According to PBEsol on rescaled r²SCAN geometries, a free-standing 0.43 nm diameter [110] nanowire of W (Im-3m) (4 atoms per repeat) has a DOS at E$_F$ of 0.839 states/(eV atom).

According to PBEsol on rescaled r²SCAN geometries, a freestanding nanowire (growth direction [111], diameter 0.45 nm) of RhSi (P2$_1$3) (10 atoms per repeat, as Rh5Si5) (remark: partly reconstructed from the ideal cut) has a DOS at E$_F$ of 0.514 states/(eV atom).

At the r²SCAN on PBEsol geometries level, amorphous Ta30Ti45N25 (melt-quenched) (remark: one sample is partly crystalline; a learned potential made the glass) shows a DOS at E$_F$ of 0.65 states/(eV atom).

At the DFT (PBEsol) level, Si randomly substituted for Ti in TiN (Fm$\bar{3}$m) (5.8 per 100 lattice sites, or 12% of the Ti sites) shows a DOS at E$_F$ of 0.39 states/(eV atom).